Simulation summary

Task: estimate the DFT-PBE result for hexagonal AgPt in P-6m2.
Answer: a 2.810 Å, c-axis lattice parameter 4.814 Å, D_calc 15.28 g/cm3, mean NN distance 2.810 Å and shortest nearest-neighbor distance 2.810 Å

Task: estimate the r2SCAN+rVV10 result for a Mn_i^0 center in monoclinic Mn2V2O7 (manganese(II) pyrovanadate) in C2/m (33-atom cell, from the pure elements) (remark: doubtful: it includes the strain energy of another functional's geometry).
Answer: energy of formation 0.06 eV

Task: estimate the DFT (LDA) result for SnGeO4 in Cmmm.
Answer: arithmetic mean of the Voigt and Reuss shear moduli 114.0 GPa and VRH-averaged elastic modulus E 291.1 GPa

Q: What does DFT (LDA) give for a Sb_In center (site 2 of 2) in trigonal Ga2InN3 in P3m1 (1 in 6) (remark: doubtful: it includes the strain energy of another functional's geometry)?
A: The ΔE_sub is 1.82 eV.